First-principles data

We ran HSE03 on a freestanding sheet of Sn<sub>2</sub>Pt<sub>2</sub>SSe<sub>7</sub> (Cm) (thickness 1 layer) (remark: doubtful) and found that its electron affinity is 4.57 eV.
When the (0001) facet of NpCl<sub>3</sub> (neptunium trichloride) (P6<sub>3</sub>/m) (10.5 Å thick film) is calculated with r²SCAN, the electron affinity is 3.30 eV.
We ran r2SCAN+rVV10 on CoAs<sub>2</sub>O<sub>6</sub>(10-11) surface (P-31m) (9.1 Å thick film) (remark: not the ground state) and found that its electron affinity is 5.19 eV.
When the (11-20) facet of Tl<sub>2</sub>GeF<sub>6</sub> (thallium hexafluorogermanate) (P-3m1) (5.8 Å thick film) is calculated with HSE06, the electron affinity is 2.27 eV.
When BiAsS<sub>3</sub>(010) surface (Pnma) (7.5 Å thick film) is calculated with HISS, the electron affinity is 3.88 eV.
When inverse perovskite Sr<sub>3</sub>GeO(001) surface (Pnma) (14.1 Å thick film) is calculated with PBEsol, the electron affinity is 1.81 eV.
When the (11-20) surface of CaAuAs (P63mc) (6.6 Å film) is calculated with HSE06, the electron affinity is 2.96 eV.
When the (010) surface of MgCdS2 (Pna21) (12.2 Å film) is calculated with r²SCAN, the electron affinity is 3.62 eV.
We ran HSE03 on ScSH(11-20) surface (P-6m2) (6.9 Å thick film) and found that its electron affinity is 3.52 eV.
We ran HSE06 on SrRuNiO<sub>6</sub>(11-20) surface (P312) (7.5 Å thick film) (remark: doubtful: this k-mesh is coarse for a metal) and found that its electron affinity is 6.19 eV.
We ran HISS on the (11-20) surface of SrHOBr (P63mc) (10.4 Å film) and found that its electron affinity is 1.40 eV.
We ran HISS on a (100)-oriented film of Mg<sub>2</sub>TaN<sub>3</sub> (thickness ≈ 10 Å, indexed as {11-20} in the underlying hexagonal cell, Ca substituted for the outermost Mg) and found that its electron affinity is 0.86 eV.
When the (11-20) surface of Ca2MgO3 (P-3m1) (8.1 Å film) is calculated with LDA, the electron affinity is 1.32 eV.
When a sheet of Ge2Sb2Se5 (P-3m1) (1 layer) is calculated with LDA, the electron affinity is 4.78 eV.
We ran r²SCAN on InAlPAs(010) surface (Cm) (4.1 Å thick film) and found that its electron affinity is 3.57 eV.
When Pb<sub>5</sub>SSe<sub>2</sub>Te<sub>2</sub>(010) surface (Immm) (9.3 Å thick film) is calculated with vdW-DF2, the electron affinity is 4.18 eV.
We ran HSE06 on the (11-20) surface of CsKCd2P2 (P-3m1) (8.8 Å film) and found that its electron affinity is 2.23 eV.
When Rb<sub>2</sub>MgCl<sub>2</sub>I<sub>2</sub>(100) surface (I4/mmm) (12.7 Å thick film) is calculated with WC, the electron affinity is 2.22 eV.
We ran rVV10 on a sheet of ThNAt (P4/nmm) (1 layer) and found that its electron affinity is 3.15 eV.
When a sheet of TaTe4I (P-1) (1 layer) is calculated with r2SCAN+D3(BJ), the electron affinity is 4.59 eV.
We ran HISS on RhNbO<sub>4</sub>(001) surface (P2/c) (10.2 Å thick film) and found that its electron affinity is 4.82 eV.
When the (100) surface of In3Ga2P5 (C2) (18.0 Å film) is calculated with r²SCAN, the electron affinity is 3.33 eV.
We ran HSE06 on the (010) surface of InHBr (C2/m) (13.1 Å film) and found that its electron affinity is 2.95 eV.
We ran HSE12s on GdCuS<sub>2</sub>(100) surface (P2<sub>1</sub>/c) (12.5 Å thick film) and found that its electron affinity is 3.20 eV.